DFT results

Compound & System & Method & Remark & Si 2p core-level shift with respect to the mean binding energy in the Si$_{0.75}$Ge$_{0.25}$ interior [eV] \\
\hline
relaxed Si$_{0.75}$Ge$_{0.25}$(001) capped with SiO$_2$ & Si atom (bonded to 3 Si at 2.36 to 2.37 Å and 1 Ge at 2.39 Å; 8.8 Å into the Si0.75Ge0.25 from the interface) in a stack & r2SCAN ΔSCF on HSE06 geometries & atoms' shifts narrowly missed their lab check; one small model of the interface; the alloy is an ordered stand-in; the frozen core made Si's shifts 12% too large in test molecules & 0.00 \\